Simulation summary

## NO on the (101) face of low-cristobalite SiO2 bearing 4.9 single silanol groups per nm², coverage 0.61 per nm², intact
ωB97M-V//r²SCAN+rVV10 results
remark: the same calculation in r2SCAN+rVV10 missed its lab check
adsorption energy (negative if bound): -0.19 eV